gaseous GaMe2(NHMe), name: dimethyl(methylamido)gallium by ωB97X-D3(BJ) => ZPE 3.431 eV
gaseous LaI2⁺, singlet, cation of: lanthanum diiodide by ωB97X-D3(BJ) => ZPE 0.033 eV
gaseous GeF4(PH3)⁺, doublet, in loosely held pieces, cation of: tetrafluoro(phosphine)germanium by ωB97X-D3(BJ) => ZPE 0.973 eV
gaseous WPhCl5⁻, doublet, anion of: pentachloro(phenyl)tungsten by ωB97X-D3(BJ) => ZPE 2.640 eV
gaseous B(NH2)3, name: triaminoborane by ωB97X-D3(BJ) => ZPE 2.250 eV
gaseous MoCl(OEt)⁻, sextet, anion of: chloro(ethoxo)molybdenum by ωB97X-D3(BJ) => ZPE 1.890 eV
gaseous TeMe(NHMe), name: methyl(methylamido)tellurium by ωB97X-D3(BJ) => ZPE 2.487 eV
gaseous FeF2(CO)2⁻, quartet, anion of: dicarbonyldifluoroiron by ωB97X-D3(BJ) (remark: a ground state's spin is unsure) => ZPE 0.468 eV, harmonic frequency of the softest vibrational mode 63 cm⁻¹, highest harmonic vibrational frequency 2083 cm⁻¹
gaseous TaF4Cl⁻, doublet, anion of: chlorotetrafluorotantalum by ωB97X-D3(BJ) => ZPE 0.223 eV, harmonic frequency of the softest vibrational mode 46 cm⁻¹, highest harmonic vibrational frequency 635 cm⁻¹
gaseous TiCl4(PMe3), name: tetrachloro(trimethylphosphine)titanium by ωB97X-D3(BJ) => ZPE 3.312 eV
gaseous TiClI, name: chloroiodotitanium by ωB97X-D3(BJ) => ZPE 0.044 eV
gaseous SnClBr3, name: tribromochlorotin by ωB97X-D3(BJ) => ZPE 0.106 eV, harmonic frequency of the softest vibrational mode 66 cm⁻¹, highest harmonic vibrational frequency 408 cm⁻¹
gaseous In(O2CH)3⁻, doublet, anion of: tris(formato)indium by ωB97X-D3(BJ) => ZPE 1.874 eV
gaseous SiF2(NHMe), name: difluoro(methylamido)silicon by ωB97X-D3(BJ) => ZPE 1.651 eV
gaseous FeH(CO)4⁻, singlet, anion of: tetracarbonylhydridoiron by ωB97X-D3(BJ) => ZPE 1.124 eV
gaseous PdCl2(PMe3)⁻, doublet, anion of: dichloro(trimethylphosphine)palladium by ωB97X-D3(BJ) => ZPE 3.168 eV
gaseous Ir(thd)(CO)2⁺, doublet, cation of: dicarbonyl(2,2,6,6-tetramethyl-3,5-heptanedionato)iridium by ωB97X-D3(BJ) => ZPE 8.239 eV
gaseous PtMe⁻, singlet, anion of: methylplatinum by ωB97X-D3(BJ) => ZPE 0.939 eV, harmonic frequency of the softest vibrational mode 618 cm⁻¹, highest harmonic vibrational frequency 3012 cm⁻¹
gaseous Mo(NMe2)⁺, quintet, cation of: (dimethylamido)molybdenum by ωB97X-D3(BJ) => ZPE 2.230 eV
gaseous InCl3(AsH3)⁺, doublet, in loosely held pieces, cation of: (arsine)trichloroindium by ωB97X-D3(BJ) (remark: DFT may falsely share the charge between the ion's pieces) => ZPE 0.759 eV, harmonic frequency of the softest vibrational mode 35 cm⁻¹, highest harmonic vibrational frequency 2404 cm⁻¹
gaseous CF3Cl⁺, doublet, cation of: chlorotrifluoromethane by ωB97X-D3(BJ) => ZPE 0.396 eV, harmonic frequency of the softest vibrational mode 102 cm⁻¹, highest harmonic vibrational frequency 1605 cm⁻¹
gaseous BF3(NCMe), name: (acetonitrile)trifluoroboron by ωB97X-D3(BJ) => ZPE 1.626 eV
gaseous AlF2Cl, name: chlorodifluoroaluminium by ωB97X-D3(BJ) => ZPE 0.185 eV
gaseous BiOCl⁻, doublet, anion of: chlorooxobismuth by ωB97X-D3(BJ) => ZPE 0.071 eV